1. HfNbC (Cm): DFT-r2SCAN (remark: doubtful: the cell and its end members may not have kept one structure) formation energy referenced to the P-3m1 phases of Nb<sub>2</sub>C and Hf<sub>2</sub>C 15.68 meV atom⁻¹